* cubic ZnAuPdSc [F-43m, no. 216]: r2SCAN+SOC density of states N(E) averaged over approximately E<sub>F</sub> ± 0.4 eV 0.453 states/eV per atom
* cubic AuRhNb<sub>6</sub> [Pm-3, no. 200], vanadium substitutional on niobium, sublattice concentration 1/24: DFT-PBEsol density of states N(E) averaged over approximately E<sub>F</sub> ± 0.4 eV 1.023 states/eV per atom
* monoclinic IrLa<sub>4</sub>Se<sub>2</sub>S [P2/m, no. 10], neutral selenium-on-sulfur antisite defect (Se<sub>S</sub>), supercell of 32 atoms: DFT-r2SCAN density of states N(E) averaged over approximately E<sub>F</sub> ± 0.4 eV 0.648 states/eV per atom
* Ti3Cu [Pm-3n]: SOGGA density of states N(E) averaged over approximately E<sub>F</sub> ± 0.4 eV 1.253 states/eV per atom